DFT results

Q: What does GGA-PBEsol give for Ta2PtAl3 (space group R-3m, #166)?
A: The enthalpy of formation is -0.60 eV per atom.

Q: What does HSE give for Ta4ZrNbC2N4 (space group Cm, #8)?
A: The enthalpy of formation is -0.99 eV per atom.